- amorphous In-Ga-Zn oxide (In:Ga:Zn = 5:1:6), In atom (bonded to 7 O; 3.93 Å from the defect) at an O vacancy (charge +2; the missing O was bonded to 1 In and 3 Zn; nearest metals Zn at 2.0 Å, In at 2.3 Å, Zn at 2.4 Å, Zn at 2.5 Å and In at 3.6 Å): r²SCAN (remark: such values missed their lab check, which had only other elements; a learned potential made the glass) quadrupole coupling C_Q of ¹¹⁵In 213 MHz, field-gradient asymmetry η 0.36
- amorphous indium gallium zinc oxide with an atomic ratio of In:Ga:Zn = 1:2:1, In atom (bonded to 4 O and 1 H; to 5 O without the defect; 1.93 Å from the defect) at an O vacancy holding one H (charge +1; as H on metal; the missing O was bonded to 1 In, 1 Ga and 1 Zn; nearest metals Ga at 1.8 Å, In at 2.1 Å, Zn at 2.5 Å, Ga at 2.8 Å and Zn at 3.4 Å): HSE06 on r2SCAN geometries (remark: such values missed their lab check, which had only other elements; a learned potential made the glass) quadrupole coupling C_Q of ¹¹⁵In 43 MHz
- InGaZnO4 (amorphous, low density, 5.53 g/cm³), In atom (bonded to 5 O; 3.62 Å from the defect) at interstitial H (charge +1; as a hydroxyl; nearest metals In at 2.7 Å, In at 2.7 Å, Ga at 2.9 Å, In at 3.6 Å and Ga at 4.0 Å): r²SCAN (remark: such values missed their lab check, which had only other elements; a learned potential made the glass) quadrupole coupling C_Q of ¹¹⁵In 157 MHz, field-gradient asymmetry η 0.77
- amorphous In-Ga-Zn oxide (In:Ga:Zn = 3:1:1), In atom (bonded to 6 O; to 5 O without the defect; 3.67 Å from the defect) at interstitial H (charge -1; as H on metal; nearest metals In at 1.8 Å, Ga at 1.9 Å, In at 2.8 Å, In at 3.0 Å and In at 3.2 Å): r²SCAN (remark: such values missed their lab check, which had only other elements; a learned potential made the glass; usually not the lowest form at this charge) quadrupole coupling C_Q of ¹¹⁵In -217 MHz, field-gradient asymmetry η 0.56
- amorphous indium gallium zinc oxide with an atomic ratio of In:Ga:Zn = 2:1:1, In atom (bonded to 6 O; 2.22 Å from the defect) at an O vacancy (charge +2; the missing O was bonded to 3 In and 1 Zn; nearest metals In at 2.2 Å, In at 2.2 Å, In at 2.4 Å, Zn at 2.9 Å and In at 3.6 Å): r²SCAN (remark: such values missed their lab check, which had only other elements; a learned potential made the glass; includes a lasting rearrangement of the glass) quadrupole coupling C_Q of ¹¹⁵In -151 MHz, field-gradient asymmetry η 0.85
- amorphous In-Zn oxide (In:Zn = 1:3), In atom (bonded to 5 O at 2.05 to 2.18 Å), defect-free, quenched sample 3: HSE06 on r2SCAN geometries (remark: such values missed their lab check, which had only other elements; a learned potential made the glass) quadrupole coupling C_Q of ¹¹⁵In 124 MHz
- a-In-Zn-O (cation ratio In:Zn = 2:1), In atom (bonded to 5 O; 3.21 Å from the defect) at interstitial H (charge +1; as a hydroxyl; nearest metals Zn at 2.7 Å, In at 2.7 Å, In at 2.9 Å, Zn at 3.0 Å and In at 3.2 Å): HSE06 on r2SCAN geometries (remark: such values missed their lab check, which had only other elements; a learned potential made the glass) quadrupole coupling C_Q of ¹¹⁵In 220 MHz
- a-In-Zn-O (cation ratio In:Zn = 1:2), In atom (bonded to 5 O at 2.08 to 2.24 Å), defect-free, melt-quenched sample 2: r2SCAN with semicore states (remark: such values missed their lab check, which had only other elements; a learned potential made the glass) quadrupole coupling C_Q of ¹¹⁵In 205 MHz
- amorphous In-Ga-Zn oxide (In:Ga:Zn = 1:1:2), In atom (bonded to 5 O at 2.07 to 2.38 Å), defect-free, quenched sample 3: HSE06 on r2SCAN geometries (remark: such values missed their lab check, which had only other elements; a learned potential made the glass) quadrupole coupling C_Q of ¹¹⁵In 198 MHz
- amorphous indium gallium zinc oxide with an atomic ratio of In:Ga:Zn = 4:1:1, In atom (bonded to 6 O at 2.11 to 2.49 Å), defect-free, melt-quenched sample 2: r2SCAN with semicore states (remark: such values missed their lab check, which had only other elements; a learned potential made the glass; the sign means little, as η is near 1) quadrupole coupling C_Q of ¹¹⁵In 174 MHz
- amorphous In2O3, In atom (bonded to 5 O; 3.90 Å from the defect) at interstitial H (charge -1; as a hydroxyl; nearest metals In at 2.7 Å, In at 2.8 Å, In at 2.9 Å, In at 3.0 Å and In at 3.1 Å): r²SCAN (remark: such values missed their lab check, which had only other elements; a learned potential made the glass; it may ionize in a larger cell; metals trap two of the electrons, and in HSE06 such forms are almost never as stable as charge +1) quadrupole coupling C_Q of ¹¹⁵In -195 MHz, field-gradient asymmetry η 0.18
- a-In-Ga-O (cation ratio In:Ga = 1:1), In atom (neighbours O at 2.04, 2.07, 2.10, 2.16 and 2.27 Å; nearest metal In at 3.09 Å; 3.1 Å from the defect) at interstitial H (charge +1; as a hydroxyl; nearest metals Ga at 2.4 Å, In at 2.7 Å, Ga at 2.8 Å, In at 2.9 Å and In at 3.1 Å): HSE06 on r2SCAN geometries (remark: such values missed their lab check, which had only other elements; a learned potential made the glass; includes a lasting rearrangement of the glass) quadrupole coupling C_Q of ¹¹⁵In -335 MHz, field-gradient asymmetry η 0.45
- amorphous In-Ga-Zn oxide (In:Ga:Zn = 3:2:1), In atom (with a share of the trapped electrons; neighbours O at 2.16, 2.28, 2.31 and 2.38 Å; nearest metal In at 2.89 Å; 5.52 Å from the defect) at interstitial H (charge -1; as a hydroxyl; nearest metals Ga at 2.3 Å, Zn at 2.5 Å, Ga at 2.6 Å, In at 2.8 Å and In at 2.8 Å): LAK on r2SCAN geometries (remark: such values missed their lab check, which had only other elements; a learned potential made the glass; metals trap two of the electrons, and in HSE06 such forms are almost never as stable as charge +1; includes a lasting rearrangement of the glass) quadrupole coupling C_Q of ¹¹⁵In -314 MHz, field-gradient asymmetry η 0.57
- amorphous indium gallium zinc oxide with an atomic ratio of In:Ga:Zn = 1:1:4, In atom (bonded to 5 O at 2.02 to 2.26 Å), defect-free, melt-quenched sample 2: HSE06 on r2SCAN geometries (remark: such values missed their lab check, which had only other elements; a learned potential made the glass) quadrupole coupling C_Q of ¹¹⁵In -172 MHz
- amorphous indium gallium zinc oxide with an atomic ratio of In:Ga:Zn = 5:1:3, In atom (bonded to 5 O; to 6 O without the defect; 2.83 Å from the defect) at interstitial H (charge -1; as a hydroxyl; nearest metals Zn at 2.7 Å, In at 2.8 Å, In at 2.8 Å, In at 2.8 Å and Zn at 2.9 Å): r²SCAN (remark: such values missed their lab check, which had only other elements; a learned potential made the glass; it may ionize in a larger cell; metals trap two of the electrons, and in HSE06 such forms are almost never as stable as charge +1; includes a lasting rearrangement of the glass) quadrupole coupling C_Q of ¹¹⁵In 188 MHz, field-gradient asymmetry η 0.60
- a-In-Ga-O (cation ratio In:Ga = 3:1), In atom (bonded to 5 O and 1 H; to 6 O without the defect; 2.07 Å from the defect) at an O vacancy holding two H (charge 0; as two H on metals; the missing O was bonded to 2 In and 2 Ga; nearest metals Ga at 2.1 Å, In at 2.1 Å, Ga at 2.2 Å, In at 2.5 Å and Ga at 3.3 Å): LAK on r2SCAN geometries (remark: such values missed their lab check, which had only other elements; a learned potential made the glass; the sign means little, as η is near 1) quadrupole coupling C_Q of ¹¹⁵In -211 MHz
- amorphous indium gallium zinc oxide with an atomic ratio of In:Ga:Zn = 2:1:2, In atom (neighbours O at 2.18, 2.28, 2.34, 2.39, 2.40 and 2.46 Å; H at 1.90 Å; nearest metal Ga at 3.04 Å; 1.9 Å from the defect) at interstitial H (charge -1; as H on metal; nearest metals In at 1.9 Å, In at 2.0 Å, Zn at 3.1 Å, Zn at 3.2 Å and In at 3.3 Å): r²SCAN (remark: such values missed their lab check, which had only other elements; a learned potential made the glass; the structure isn't a minimum in HSE06; usually not the lowest form at this charge) quadrupole coupling C_Q of ¹¹⁵In 155 MHz, field-gradient asymmetry η 0.65
- amorphous indium gallium zinc oxide with an atomic ratio of In:Ga:Zn = 3:1:2, In atom (bonded to 6 O; to 5 O without the defect; 3.97 Å from the defect) at an O vacancy (charge +2; the missing O was bonded to 1 In, 2 Ga and 1 Zn; nearest metals Zn at 2.0 Å, In at 2.1 Å, Ga at 2.2 Å, Ga at 2.3 Å and In at 3.7 Å): r²SCAN (remark: such values missed their lab check, which had only other elements; a learned potential made the glass; includes a lasting rearrangement of the glass) quadrupole coupling C_Q of ¹¹⁵In -413 MHz, field-gradient asymmetry η 0.26
- amorphous In-Ga-Zn oxide (In:Ga:Zn = 4:2:3), In atom (bonded to 6 O; 3.80 Å from the defect) at an O vacancy (charge 0; the missing O was bonded to 3 In and 1 Zn; nearest metals In at 1.7 Å, In at 2.1 Å, Zn at 2.4 Å, In at 2.7 Å and Zn at 3.1 Å): r²SCAN (remark: such values missed their lab check, which had only other elements; a learned potential made the glass; it may ionize in a larger cell) quadrupole coupling C_Q of ¹¹⁵In -122 MHz, field-gradient asymmetry η 0.40
- amorphous indium gallium zinc oxide with an atomic ratio of In:Ga:Zn = 2:2:1, In atom (bonded to 5 O; 3.59 Å from the defect) at interstitial H (charge -1; as H on metal; nearest metals In at 1.8 Å, Ga at 1.9 Å, Zn at 3.3 Å, In at 3.4 Å and In at 3.4 Å): LAK on r2SCAN geometries (remark: such values missed their lab check, which had only other elements; a learned potential made the glass; usually not the lowest form at this charge; includes a lasting rearrangement of the glass) quadrupole coupling C_Q of ¹¹⁵In -164 MHz
- amorphous indium gallium zinc oxide with an atomic ratio of In:Ga:Zn = 2:1:3, In atom (bonded to 6 O at 2.08 to 2.43 Å), defect-free, melt-quenched sample 1: HSE06 on r2SCAN geometries (remark: such values missed their lab check, which had only other elements; a learned potential made the glass) quadrupole coupling C_Q of ¹¹⁵In -227 MHz
- amorphous In-Zn oxide (In:Zn = 1:1), In atom (neighbours O at 2.11, 2.15, 2.26 and 2.28 Å; H at 1.76 Å; nearest metal Zn at 3.00 Å; 1.76 Å from the defect) at an O vacancy holding one H (charge +1; as H on metal; the missing O was bonded to 3 In and 1 Zn; nearest metals In at 2.0 Å, In at 2.3 Å, In at 2.5 Å, Zn at 2.6 Å and Zn at 2.6 Å): r²SCAN (remark: such values missed their lab check, which had only other elements; a learned potential made the glass) quadrupole coupling C_Q of ¹¹⁵In -259 MHz, field-gradient asymmetry η 0.51
- amorphous indium gallium zinc oxide with an atomic ratio of In:Ga:Zn = 10:1:1, In atom (bonded to 6 O; 2.64 Å from the defect) at interstitial H (charge +1; as a hydroxyl; nearest metals In at 2.6 Å, In at 2.6 Å, Ga at 2.7 Å, In at 3.1 Å and Zn at 3.2 Å): r²SCAN (remark: such values missed their lab check, which had only other elements; a learned potential made the glass; the sign means little, as η is near 1) quadrupole coupling C_Q of ¹¹⁵In 110 MHz, field-gradient asymmetry η 0.95
- a-In-Ga-O (cation ratio In:Ga = 2:1), In atom (bonded to 7 O; 2.70 Å from the defect) at interstitial H (charge +1; as a hydroxyl; nearest metals In at 2.4 Å, In at 2.6 Å, In at 2.7 Å, In at 2.7 Å and Ga at 2.9 Å): LAK on r2SCAN geometries (remark: such values missed their lab check, which had only other elements; a learned potential made the glass; the sign means little, as η is near 1) quadrupole coupling C_Q of ¹¹⁵In -255 MHz